Calculated properties

[DFT (r2SCAN)] Zn4As2P (Fd-3m): mean atomic volume = 19.9 Å³ per atom
[r2SCAN+rVV10] TaTe3 (P21/m): ħω_p (intraband, unscreened) = 3.38 eV, smallest principal Drude plasma energy ħω_p = 0.70 eV, lowest plasmon energy ħω_pl = 18.17 eV, percentage of solar radiation absorbed by an opaque slab = 53 %, visible light transmission (VLT) through a 10 nm film = 35 %, spectral width of the hyperbolic regime = 0.43 eV
[r2SCAN+U] double perovskite Pb2MnWO6 (Pnma): maximum spin moment within an atomic sphere = 4.19 μB, altermagnetic stabilisation energy, min E_other − min EAM = -1.2 meV per magnetic atom
[r2SCAN+rVV10] C6H6BrCdNO3 (P-1): energy offset between the first and second valence bands = 0.00 eV
[hybrid DFT (HSE06)] Cs3Mo4O4(PO4)3 (P1): largest absolute integrated magnetization in any Mo atomic sphere = 1.63 μB
[DFT (r2SCAN)] Ta4NbRh5 (P4/mmm): reflectance dip wavelength = 740 nm, reflectance at the local minimum of the reflection spectrum = 50 %
[r2SCAN+U] LiCd2CrF8 (Cmmm): average partial charge on lithium by Bader partitioning = 0.93 e, average partial charge on cadmium by Bader partitioning = 1.53 e, average partial charge on chromium by Bader partitioning = 2.07 e, average partial charge on fluorine by Bader partitioning = -0.76 e
[DFT (r2SCAN)] RhSe (R3m): optical reflectivity R at 450 nm = 54 %, optical reflectivity R at 550 nm = 50 %, optical reflectivity R at 633 nm = 48 %, optical reflectivity R at 650 nm = 48 %
[DFT (r2SCAN)] PdBiAs2 (C2/m): dNN(As–As) = 2.47 Å, NN Pd–As separation = 2.49 Å, NN Pd–Bi separation = 2.88 Å
[r2SCAN+rVV10] CsK2AgCl4 (Cmcm): per-atom electron population of the occupied Cl(3p) states = 5.7, occupied Cl 3p band centre relative to the VBM = -1.53 eV
[r2SCAN+rVV10] C20H20AsF6O4S12 (P-1): real part of the relative permittivity at 633 nm = 3.4, imaginary part of the relative permittivity at 633 nm = 0.11
[DFT (r2SCAN)] K4OsO4 (C2/m): magnetization M = 0.00 μB per atom
[DFT (r2SCAN)] Ag5Au5Al2 (C2/m): mean atomic volume = 17.1 Å³ per atom
[r2SCAN+rVV10] beta-NaOH·4H2O: 11 component of the elastic stiffness tensor in Voigt notation = 26.2 GPa, 12 component of the elastic stiffness tensor in Voigt notation = 8.5 GPa, 13 component of the elastic stiffness tensor in Voigt notation = 11.0 GPa, 22 component of the elastic stiffness tensor in Voigt notation = 26.8 GPa, 23 component of the elastic stiffness tensor in Voigt notation = 12.7 GPa, 33 component of the elastic stiffness tensor in Voigt notation = 43.3 GPa
[r2SCAN+U+rVV10] FeSbO2Br (P21): conduction-band effective mass = 12.00 m_0
[DFT (r2SCAN)] CaZrAs (I4/mmm): per-atom electron population of the occupied Zr(4d) states = 3.3, occupied Zr 4d band centre relative to EF = -1.69 eV, per-atom electron population of the occupied As(4s) states = 1.7, occupied As 4s band centre relative to EF = -11.35 eV, per-atom electron population of the occupied As(4p) states = 4.4, occupied As 4p band centre relative to EF = -3.36 eV